Simulation summary

Mg adatom on a free-standing 1T-SnS2 monolayer with a nearest-neighbour S divacancy across the layer, one vacancy in the top and one in the bottom face
functional: HSE06+rVV10 on r2SCAN+rVV10 geometries
remark: not checked against measurements; may not be converged
energy barrier for passing through the monolayer from its lowest-energy site: 2.90 eV

alpha-cristobalite SiO2 (101) surface bearing 4.9 F per square nanometre, ligand transfer F* + SiCl(CH3)3 → Cl* + SiF(CH3)3, which hands Cl to a top Si atom (originally bonded to 3 O and 1 F), lateral cell area of 1.63 nm²
functional: transition-state theory on r2SCAN+rVV10
remark: this method missed its lab check on barriers
log10(rate/s⁻¹) per free site, from the gas at 1 Torr and 150 °C: -18.3
log10(rate/s⁻¹) per free site, from the gas at 1 Torr and 250 °C: -14.8
log10(rate/s⁻¹) per free site, from the gas at 1 Torr and 350 °C: -12.3
common logarithm of the elementary-step rate constant in s⁻¹ at 150 °C, referenced to the adsorbed state: -11.6
common logarithm of the elementary-step rate constant in s⁻¹ at 250 °C, referenced to the adsorbed state: -7.2
common logarithm of the elementary-step rate constant in s⁻¹ at 350 °C, referenced to the adsorbed state: -4.2

wurtzite AlN with Ca on 25% of the cation sites and Ti on 25% of the cation sites, stress-free, one quasi-random Al24Ca12Ti12N48 cell
functional: DFT-LDA
static dielectric constant in the c-plane, strain-clamped: 11.49
εzz (static, z ∥ c) at constant strain: 14.26

nitrogen incorporated in place of oxygen in an amorphous oxide of In, Ga and Zn in the atomic ratio 3:1:1, oxygen position formerly bound to one gallium (1.83 Å) and two indium atoms (2.07, 2.20 Å)
functional: HISS
remark: a learned potential made the glass; not checked against measurements, and a related check on crystals missed; one site in one model
E_CBM - E(+/-): 0.84 eV
E(+/-) - E_VBM: 2.24 eV

a-Ga-Zn-O (cation ratio Ga:Zn = 2:1), O atom (bonded to 2 Ga and 1 Zn; 2.74 Å from the defect) at an O vacancy holding one H (charge +1; as H on metal; the missing O was bonded to 2 Ga and 1 Zn; nearest metals Ga at 1.8 Å, Zn at 2.0 Å, Ga at 2.5 Å, Zn at 3.1 Å and Ga at 3.3 Å)
functional: r2SCAN meta-GGA
remark: such values missed their lab check; a learned potential made the glass
¹⁷O NMR quadrupolar coupling parameter C_Q: 4.84 MHz
EFG asymmetry parameter η: 0.39

isolated Si⁰–La⁰ atom pair, spin-polarized (unrestricted), lowest state found
functional: scalar-relativistic ωB97M-V
remark: unlike r2SCAN's
net unpaired electron count at an internuclear distance of 0.25 Å: 5
net unpaired electron count at an internuclear distance of 0.3 Å: 5

SiMeCl3 adsorbed on a free monolayer of MoS2, molecular adsorption, coverage 0.72 nm⁻²
functional: r2SCAN+rVV10
deformation energy of the substrate: 0.00 eV
deformation energy of the adsorbate: 0.00 eV
interaction energy between the distorted adsorbate and distorted surface: -0.37 eV
Ec^nl contribution to E_ads: -0.29 eV

gas-phase dissociative ionization e⁻ + IrCp(CO)(PMe3) → IrCp(PMe3)⁺ + CO + 2 e⁻
functional: r2SCAN-D4//ωB97X-D3(BJ)
remark: not checked against measurements
thermochemical threshold at 0 K: 9.20 eV